Calculated properties

[r2SCAN+rVV10] MFM capacitor at V = 0 (film: Pca21 Hf0.5Zr0.5O2 (001), both electrodes: TaN (111) with Ta termination), monodomain ordered-alloy film 8 cation layers thick, rock-salt TaN strained into registry with it, atomically sharp interfaces, cubic fluorite taken as zero polarization, H added to the top interface at 1/2 per outermost cation, P_down state (away from the top electrode) (remark: not checked against measurements): electric field in the film perpendicular to the interfaces (positive in the polarisation direction) = 5.3 MV/cm
[ωB97M-V//r2SCAN+rVV10] hydroxylated monoclinic HfO2(001), with 7.6 bridging OH per nm², reaction O-H* + Ta(NtBu)(NEt2)3 → O-Ta(NtBu)(NEt2)2* + HNEt2 (first ligand exchange), 1.06 nm² cell (remark: r2SCAN+rVV10 missed its lab check on barriers; a lower path may exist; crowded by its periodic images): activation energy from the adsorbed state = 0.44 eV, transition-state energy relative to the separated reactants = -1.38 eV, reverse barrier from the adsorbed products = 0.74 eV
[GGA-PBEsol] NiAl (Pm-3m), fluorine atoms randomly occupying nickel lattice sites, defect-to-lattice-site ratio 2.8:100, corresponding to 6% of the nickel positions (remark: many defects may have changed form on relaxing): typical F–F nearest-neighbor distance = 4.97 Å, typical distance d(F–Ni) to the closest Ni atom = 2.62 Å, typical distance d(F–Al) to the closest Al atom = 1.95 Å, typical Ni–Ni nearest-neighbor distance = 2.81 Å, typical distance d(Ni–Al) to the closest Al atom = 2.45 Å, typical Al–Al nearest-neighbor distance = 2.83 Å
[r2SCAN-D4/SMD//B3LYP-D4 with 12 explicit outer waters] dissociation step [Sr(HSO4)(H2O)7]⁺ = [Sr(SO4)(H2O)7] + H⁺ (aqueous), ligand, in any protonation state: sulfate (remark: the same calculation in ωB97M-V/SMD missed its lab check; the method's mean absolute error on like measurements is 2.6 log units): pKa (25 °C) = 0.6
[r2SCAN+rVV10] otherwise adsorbate-free GaP(110), reaction Ga(C2H5)2* → GaC2H5* + H* + C2H4(g) (β-hydride elimination; the group's β H atom goes to a surface Ga atom that is three or more bonds from its site) at two bonded surface atoms (Ga-H and P-Ga(C2H5)2), simulation box cross-sectional area: 1.25 nm2: ZPVE correction to the barrier = -0.16 eV, ΔZPE of the reaction to the separated products = -0.20 eV
[r²SCAN] amorphous 1:4:1 indium-gallium-zinc oxide, O atom (of a hydroxyl; neighbours Ga at 1.90 Å (which has 4 O), Ga at 2.05 Å (5 O); H at 0.984 Å; 0.98 Å from the defect) at interstitial H (charge +1; as a hydroxyl; nearest metals Ga at 2.4 Å, Ga at 2.4 Å, Ga at 2.8 Å, Zn at 3.0 Å and Ga at 3.1 Å) (remark: not checked against measurements; a learned potential made the glass; without the cell's charged background, about 0.2 eV higher per unit of positive charge; with the core hole its sign may differ): initial-state O 1s core-level shift (CLS) from the mean O binding energy in the defect-free film = 1.21 eV, initial-state chemical shift of the O 1s XPS binding energy from the same atom's defect-free value = 1.51 eV
[DD-r2SCAN] monoclinic ZrO2 (P21/c), Si on Zr's site next to Sr on Zr's site, in its lowest form at each charge (remark: not checked against measurements): lowest diagonal component of the elastic dipole tensor in its principal axes, for charge state -2 and a Fermi level at the valence band edge (positive if it swells the crystal) = 16.1 eV, intermediate principal component of the defect elastic dipole in charge state -2, Fermi energy at the valence-band maximum, positive for a defect that expands the host = 23.7 eV, maximum principal elastic dipole, charge -2, EF − E_VBM = 0 (positive for expansion) = 32.3 eV
[RPBE on rescaled PBEsol geometries] Rh (Fm-3m), [1-12] step on the (110) surface, no reconstruction, monolayer-high (remark: not checked against measurements; not converged with the slab's thickness or the k-mesh; not resolved from the numerical error): step-step repulsion strength A (energy per length A/w² at step spacing w) = 142 meV Å
[ωB97M-V/SMD//B3LYP-D4] reaction HCl + Al(OH)2(NHAlF2(H2O))(H2O) → Al(OH)2(NH2)(H2O) + AlF2Cl(H2O) in water, 1 M undissociated species in pure water, implicit solvent only (remark: checked against only a few measurements): change in Gibbs energy on reaction at 25 °C = -60.8 kJ/mol, Eel(products) − Eel(reactants) = -55.6 kJ/mol
[rev-vdW-DF2] CH2 on ruthenium(0001) with a chd precoverage of 1.9 per nm², 1.59 nm² cell, chd: 1,3-cyclohexadiene (remark: this method missed its lab check on clean surfaces): formation energy ΔEf with respect to gaseous CH4 and H2 = 0.54 eV
[optB86b-vdW on r2SCAN geometries] Ta2C (P-3m1), palladium diffusion via vacancies, substitutional on the Ta site, paired with V_Ta (remark: the same calculation in r2SCAN missed its lab check): activation energy of diffusion at a fixed vacancy concentration = 2.22 eV
[HSE06 on r2SCAN geometries] SiC (F-43m), N interstitial at the Si-core Lomer dislocation, Burgers vector 1/2⟨110⟩, line along ⟨110⟩, glide plane (001), core structure: 5/7 ring, one defect per 12.3 Å of line (remark: the same calculation in r2SCAN missed its lab check in Si; may be much too strong, as the cell's other dislocations add to the shear; the crystal between the cell's cores is strongly sheared): segregation energy from the bulk (charge state +1) to the dislocation core (charge state 0), Fermi level at mid-gap, sign chosen so that positive means attraction = 3.96 eV, Eb to the dislocation (q = +3, Eb > 0 attractive) = 4.36 eV, Eb to the dislocation (q = 0, Eb > 0 attractive) = 3.97 eV
[r²SCAN] RuAl (Pm-3m), palladium diffusion via vacancies, starting from Pd_Al + V_Al, lowest-energy pair with Pd moved to the Ru site (remark: not checked against measurements; a structure wasn't relaxed in its final electronic state; a lower, disordered structure isn't counted; an upper bound; activation energies built on it missed their lab check): 3D migration barrier = 3.35 eV, peak energy of the highest impurity–vacancy exchange step, measured from the most strongly bound impurity–vacancy pair = 1.26 eV
[GGA-PBEsol] α-cristobalite SiO2(101) with 4.9 single silanols per nm², band of the O-H stretch of weakly hydrogen-bonded OH bonded to Si (the lower in wavenumber of 2 such; one mode per cell) at the reacting site before the step O-H* + Ru(EtCp)(dmpd) → O-Ru(dmpd)* + EtCpH (dmpd = 2,4-dimethylpentadienyl), 1.6 nm² cell (remark: not checked against measurements; rough, from few k-points): infrared intensity per cell, sum of the two in-plane polarizations = 540 km/mol
[r²SCAN] BaTiO3 (P4mm), tetragonal perovskite structure, in shear on (010) along [101], other stresses relaxed (remark: in r2SCAN the structure is unstable, or nearly so, even before it's strained; the structure may change to another form before the highest stress): deformation energy (15.8% strain in shear) = 77.8 meV atom⁻¹, deformation energy (17.5% strain in shear) = 92.1 meV atom⁻¹, deformation energy (19.2% strain in shear) = 106.3 meV atom⁻¹, deformation energy (21% strain in shear) = 120.3 meV atom⁻¹, deformation energy (24.5% strain in shear) = 147.9 meV atom⁻¹, deformation energy (28% strain in shear) = 176.1 meV atom⁻¹
[r²SCAN] Al on Si's site with added H near the interface of nitrided SiO2 on the polar faces of 4H-SiC, 0.5 Å into the 4H-SiC from interface 1, the Si face, (0001), of 4H-SiC against nitrided SiO2 (remark: one site in one model; its depth differs with its charge; this method missed its lab check): d(N-H), q = 0 = 1.024 Å, harmonic wavenumber of the N-H stretching vibration for charge state 0 = 3406 cm^-1, anharmonic N-H stretch wavenumber, charge state 0 = 3260 cm^-1, harmonic ν(N-D) at q = 0 = 2489 cm^-1, N-D stretch frequency including anharmonicity, defect charge 0 = 2410 cm^-1